First-principles data

amorphous InGaO_x (In/Ga = 1/5), Ga atom (bonded to 4 O; 3.21 Å from the defect) at interstitial H (charge -1; as a hydroxyl; nearest metals Ga at 2.5 Å, Ga at 2.6 Å, Ga at 2.8 Å, Ga at 3.0 Å and Ga at 3.2 Å) | DFT (r2SCAN) (remark: such values missed their lab check; a learned potential made the glass; metals trap two of the electrons, and in HSE06 such forms are almost never as stable as charge +1; includes a lasting rearrangement of the glass) | NQCC C_Q for Ga-71: -17.9 MHz | η<sub>Q</sub>: 0.33
NbB2 (P6/mmm), Na migration by the vacancy mechanism, on Nb's site, paired with a vacancy of Nb | DFT (r2SCAN) (remark: not checked against measurements; the ideal crystal is unstable in this method) | solute–vacancy binding energy (positive = attractive): 0.03 eV
a single Nb adatom on Ni(100) | RPBE (remark: the same calculation in r2SCAN+rVV10 missed its lab check on barriers) | hopping barrier along the easiest diffusion direction: 0.924 eV | surface exchange barrier: 0.851 eV
an O vacancy with added F near the interface of amorphous Al2O3 on bixbyite In2O3(001), 0.0 Å into the amorphous Al2O3 from interface 2 | DFT (r2SCAN) (remark: one site in one model; includes a wider rearrangement of the stack; a lower structure may be missing; not checked against measurements) | binding energy relative to an isolated F atom (positive when bound) with the Fermi level at the valence band maximum of bixbyite In<sub>2</sub>O<sub>3</sub>: 4.48 eV | E<sub>b</sub> vs. free F atom (E<sub>F</sub> = E<sub>v</sub> + E<sub>g</sub>/2 in bixbyite In<sub>2</sub>O<sub>3</sub>, > 0 if bound): 5.32 eV | energy cost of removing the bound F as a free atom with E<sub>F</sub> at the conduction band edge of bixbyite-phase In<sub>2</sub>O<sub>3</sub>: 6.15 eV
β-Si3N4 (P63/m), P on Si's site next to interstitial O, net spin 1 μB at charge -2 and 0 μB at charge -3, in a metastable form at charge -3 | HISS (remark: one charge is never the lowest (negative U)) | ΔQ (-2/-3): 8.26 amu^½ Å | largest single-atom relaxation between charge states -2 and -3: 1.09 Å
an intermediate of the gas-phase reaction Ru(C2H5)Cp(CO)2 + Si(NH2)4 → Ru(C2H5)(NH2)(CO)2 + Si(NH2)3(cyclo[CHCHCHCHCH]), singlet, with both the old and the new bonds; second reactant: a molecular model of an amino group; surface modeled: silicon nitride | ωB97X-D3(BJ) | entropy relative to the separated reactants at 298 K and 1 bar: -212.3 J/(mol K) | r_Ru–N (extra reactant–reactant bond): 2.15 Å | Ru-N Mayer bond order (extra bond between the reactants): 0.47 | overall charge on the first reactant's atoms by Hirshfeld (stockholder) partitioning: 0.03 e
unsaturated bond on a Ge atom bonded to three other Ge atoms, close to the interface of GeO<sub>2</sub> on Ge(001), 1.5 Å into the Ge from interface 2, total charge 0, reaction: Ge-H + H′2 → Ge-H′ + HH′ | HISS (remark: one path at one site in one model; more than one step, with one saddle converged; not checked against measurements) | activation barrier in the forward direction: 2.20 eV | reverse barrier: 2.20 eV
sapphire (Al<sub>2</sub>O<sub>3</sub>), Ir at the Al position, charge +3, spin 3/2, about C3 symmetry, nucleus: Al with 6 O at 1.78 to 2.15 Å, 2.79 Å from the atom with the most spin | DD-PBE0 on HSE06 geometries | quadrupole coupling constant C<sub>Q</sub>(²⁷Al): 13.0 MHz | ∫(ρ↑ − ρ↓) dV over the atom's Voronoi cell: 0.000 electrons
ferroelectric orthorhombic HfO<sub>2</sub>, complex of Mg at the Hf position and F at the O position, ground-state structure at each charge state q | hybrid DFT (HSE06) (remark: not checked against measurements) | relaxation volume for q = -1, E<sub>F</sub> at the VBM: 1.0 Å³ | relaxation volume of the defect with charge -1, electron chemical potential at the CBM: -0.4 Å³ | formation energy shift per percent of tensile biaxial (001) strain, q = -1, at E<sub>F</sub> = E<sub>V</sub>: 12 meV/% | slope of defect formation energy vs. tensile strain, uniaxial stress along [100], charge -1, Fermi level at the valence band edge: 17 meV/%
amorphous InGaO_x (In/Ga = 1/2), Ga atom (neighbours O at 1.86, 1.87, 1.88, 1.95 and 2.06 Å; nearest metal Ga at 3.02 Å), defect-free quenched configuration #8 | DFT (r2SCAN) (remark: not checked against measurements; a learned potential made the glass) | initial-state chemical shift of the Ga 1s binding energy from its mean in the defect-free film: -0.26 eV
Pd substituted at the Ni position in non-crystalline Ni<sub>55</sub>W<sub>45</sub>, average over sites | PBEsol on r2SCAN geometries (remark: the same calculation in r2SCAN missed its lab check; a learned potential made the glass; some hops end in hardly any well; only 2 sites gave a value; sites were chosen for an easy hop of the host's atom) | Q − Q<sub>self</sub> for the vacancy hop, with Ni as the self-diffusing atom (barrier difference less binding): -0.08 eV
Ni(dmap)2 adsorbed on Al-terminated NiAl(100), dmap: 1-dimethylamino-2-propoxide | optB88-vdW//rev-vdW-DF2 (remark: the same calculation in rev-vdW-DF2 missed its lab check on binding energies; a bond is so stretched that an adsorbate may be little more than its pieces) | harmonic Gibbs free energy of adsorption at 10 Pa and 200 °C: -4.51 eV | harmonic Gibbs free energy of adsorption at 10 Pa and 300 °C: -4.21 eV | harmonic Gibbs free energy of adsorption at 10 Pa and 400 °C: -3.91 eV
hydroxylated α-cristobalite SiO<sub>2</sub>(101) (4.9 OH/nm², single silanols), etch step (*NH)Si(CH3)3 + H2O(g) → *NH2 + Si(CH3)3(OH)(g) (H2O breaking the last Si-N back bond), simulation cell of 1.63 nm² | HSE06-D3(BJ)//r2SCAN+rVV10 (remark: not checked against measurements) | initial-state adsorption energy E<sub>ad</sub> (negative for binding): -0.69 eV | ΔE<sub>rxn</sub> with reactants and products at infinite separation: 0.17 eV | energy of the separated products relative to the separated reactants for the best site found: -0.02 eV | adsorbed product complex energy with respect to the isolated reactants: -0.51 eV
(CH3C5H4)Pt(CH3)3 adsorbed on a bare Pd(111) slab, non-dissociative adsorption, θ = 0.95 nm⁻² | rev-vdW-DF2 | shortest C_ads–Pd_surf bond distance: 2.25 Å
amorphous InZnO_x (In/Zn = 1/2), O atom (bonded to 2 In and 2 Zn; 3.56 Å from the defect) at an O vacancy holding one H (charge -1; as H on metal; the missing O was bonded to 4 Zn; nearest metals Zn at 1.7 Å, Zn at 1.8 Å, Zn at 2.3 Å, Zn at 3.2 Å and Zn at 3.4 Å) | HSE06 on r2SCAN geometries (remark: such values missed their lab check; a learned potential made the glass; it may ionize in a larger cell; metals trap two of the electrons, and in HSE06 such forms are almost never as stable as charge +1; includes a lasting rearrangement of the glass) | ¹⁷O QCC (C_Q): 2.15 MHz
the gas-phase dissociation W(CO)4(py) → W(CO)4 + pyridine, py: pyridine | B2GP-PLYP-D3(BJ)//ωB97X-D3(BJ) (remark: not checked against measurements) | BDE at 0 K: 1.95 eV
the reaction Si3H8* → SiH3SiH2SiH2* + H* on Si-terminated NbSi2(10-12) precovered with 6.5 Br per nm², 1.53 nm² cell | optB88-vdW//rev-vdW-DF2 (remark: the same calculation in rev-vdW-DF2 missed its lab check on clean surfaces' barriers; the surface itself rearranges; an adsorbed state may be short-lived; the layer rearranges into a higher form than its reference, and a lower one may exist; the barrier may be far too high, as the top wasn't joined to the reactant; getting through the layer probably has a higher barrier; no saddle, as the path falls straight to the products) | peak energy of the proposed reaction pathway with respect to the adsorbed reactant: 0.71 eV | ΔE from the separately adsorbed products to the top of the proposed path: 0.71 eV
cristobalite-like GeSe2 (I-42d), interstitial Pd | hybrid DFT (HSE06) (remark: a lower state may be missing; a further charge may be stable; this method missed its lab check) | q<sub>max</sub> (stable charge states): 1 e | lower limit of the stable charge states: 0.00 e
interstitial O near the interface of amorphous HfO2 on amorphous In2O3, 2.5 Å into the amorphous HfO2 from interface 1, bonded to 2 Hf + 1 O at charge +2, bonded to 3 Hf at charge -2 | TASK (remark: one site in one model; its depth differs with its charge; the same calculation in HSE06 missed its lab check) | U_eff = E(q+1) + E(q−1) − 2E(q) at q = +1: 0.17 eV
Nb<sub>2</sub>O<sub>5</sub> in the amorphous state, reaction Nb-O + H2S → Nb-SH + H-O of one molecule with one Nb-O bond, one representative site, d(Nb–O) = 1.86 Å, ∠Nb–O–Nb = 145°, attacked Nb bound to 6 O, leaving O to 2 Nb | PBE0-D3(BJ) on r2SCAN+rVV10 geometries (remark: the same calculation in r2SCAN+rVV10 missed its lab check on reaction energies; a learned potential made the glass; other bonds change too; the search is unsure in glasses with a metal; the molecule splits at another bond first) | reaction energy relative to the gas-phase molecule and the pristine glass (negative = exothermic): 0.84 eV
alpha-Ge, complex of the O interstitial and the F interstitial, at the measured lattice, charge +1, Cs symmetry, local vibrational mode: the highest of 4, an asymmetric Ge-O-Ge stretch | DFT (r2SCAN) | KE(defect O)/KE(mode): 0.89 | kinetic energy fraction of the mode localized on a Ge neighbor at 1.76 Å from the defect O: 0.07 | kinetic energy fraction of the mode localized on a Ge neighbor at 1.82 Å from the defect O: 0.03 | angle between ⟨111⟩ and the displacement of the defect O atom: 21 °
TiN(111)/o-Hf<sub>0.5</sub>Zr<sub>0.5</sub>O<sub>2</sub>/TiN(111) capacitor with 5.6 excess O atoms/nm², Ti atom (bonded to 3 N at 2.00 to 2.18 Å, 3 O at 2.17 to 2.66 Å and 1 F at 2.41 Å; bonded to the added F; in the electrode's outer plane that the polarization points towards) at interstitial F (1.6 Å into the electrode from the electrode's outer plane that the polarization points towards) in a stack | r2SCAN ΔSCF (remark: atoms' shifts narrowly missed their lab check; one small model of the interface; the oxide has a head-to-head domain wall; includes a wider rearrangement of the stack; atoms move off their sites; the defect has rebonded away from its first site) | Ti 2p3/2 core-electron binding energy (CEBE) from the Fermi level, with one-line calibration to experiment: 455.04 eV | Ti 2p CLS vs. the average BE in the defect-free electrode interior: -0.12 eV
additional Br atom in a-Ti<sub>37</sub>Al<sub>27</sub>C<sub>36</sub>, in one cell, at the most stable site, with nearby atoms Al 2.51, Ti 2.62, Ti 2.66, Ti 2.74 Å away, without zero-point energy | DFT (r2SCAN) (remark: not checked against measurements; the glass itself settled at a site, which makes this unsure; a most stable site has a host atom moved to another place, and a lower one may have been missed; a learned potential made the glass) | lowest site solution energy per atom referenced to gaseous Br<sub>2</sub>: -0.14 eV
hexagonal La<sub>2</sub>O<sub>3</sub>, Cr at the La position, charge +1, spin 1, about C3v symmetry, nucleus: Cr with 4 O at 1.77 to 1.82 Å, part of the defect and with the most spin | DD-PBE0 on HSE06 geometries (remark: transition-metal guests' couplings missed their lab check; the orbital term is left out, and may be large) | isotropic ⁵³Cr hyperfine coupling constant: 24.8 MHz | ⁵³Cr dipolar hyperfine coupling A<sub>dip</sub> (A∥ = A<sub>iso</sub> + 2A_dip): -11.5 MHz